First-principles data

WFeB (Pnma, orthorhombic), no spin
functional: r²SCAN
density ρ: 13.63 g/cm³
cohesive energy per atom: 6.47 eV atom⁻¹
density of states at the Fermi energy: 0.93 per eV per atom

CsCu₂GaSe₃ (Ama2, orthorhombic)
functional: r2SCAN+rVV10
density ρ: 5.65 g/cm³
formation energy ΔEcp relative to the most competing phases: 80 meV/atom
cohesive energy per atom: 3.55 eV atom⁻¹

SiB₂O₅ (C2, monoclinic)
functional: PBE
density ρ: 1.13 g/cm³
cohesive energy per atom: 6.60 eV atom⁻¹

PbTaS3 (Pma2)
functional: r2SCAN+rVV10
density ρ: 7.13 g/cm³
formation energy ΔEcp relative to the most competing phases: 35 meV/atom
cohesive energy per atom: 5.09 eV atom⁻¹
density of states at the Fermi energy: 0.50 per eV per atom
observed: PbTaS3 (orthorhombic): density = 7.32 g/cm³

RbMn2TcN4 (I-42m)
functional: r2SCAN+rVV10
density ρ: 5.22 g/cm³
formation energy ΔEcp relative to the most competing phases: 241 meV/atom
cohesive energy per atom: 4.46 eV atom⁻¹
density of states at the Fermi energy: 0.02 per eV per atom

GaVMoO₇ (P1, triclinic)
functional: PBE
density ρ: 1.63 g/cm³
formation energy ΔEcp relative to the most competing phases: 67 meV/atom
cohesive energy per atom: 5.62 eV atom⁻¹

Hf2WO7 (C2)
functional: PBE
density ρ: 8.54 g/cm³
formation energy ΔEcp relative to the most competing phases: 59 meV/atom
cohesive energy per atom: 7.20 eV atom⁻¹

Hf₃Ni₃GaSi₂ (P6̄2m, hexagonal)
functional: r²SCAN
density ρ: 10.50 g/cm³
formation energy ΔEcp relative to the most competing phases: 58 meV/atom
cohesive energy per atom: 5.80 eV atom⁻¹
density of states at the Fermi energy: 0.39 per eV per atom

Zn₇(ClO₄)(NO₃)₁₃ (P3, trigonal)
functional: r2SCAN+rVV10
density ρ: 3.21 g/cm³
formation energy ΔEcp relative to the most competing phases: 39 meV/atom
cohesive energy per atom: 3.68 eV atom⁻¹

W4GeSi (I422)
functional: r²SCAN
density ρ: 15.61 g/cm³
formation energy ΔEcp relative to the most competing phases: 193 meV/atom
cohesive energy per atom: 6.62 eV atom⁻¹
density of states at the Fermi energy: 0.67 per eV per atom

elpasolite K₂NaAlH₆
functional: r²SCAN
density ρ: 1.71 g/cm³
formation energy ΔEcp relative to the most competing phases: -31 meV/atom
cohesive energy per atom: 2.38 eV atom⁻¹

Li₃SF (R3̄c, rhombohedral)
functional: r²SCAN
density ρ: 2.08 g/cm³
formation energy ΔEcp relative to the most competing phases: 76 meV/atom
cohesive energy per atom: 3.81 eV atom⁻¹